Compound & Functional & Calculated widest gap in the density of states around EF [eV] & Calculated highest occupied to lowest unoccupied eigenvalue gap [eV] & experiment \\
\hline
NaCl-type rubidium bromide & HSE06 & 5.601 & 5.601 & band gap = 7.7 eV (single crystal) \\